Calculated properties

Compound	Symmetry	System	Functional	Electron effective mass [electron masses]
Ga2AlPAs2	Pm	+2% biaxial strain in the (001) plane, other dimensions held	PBEsol	0.06
ordered Ge0.25Si0.75O2	C2/m	-	PBEsol	0.45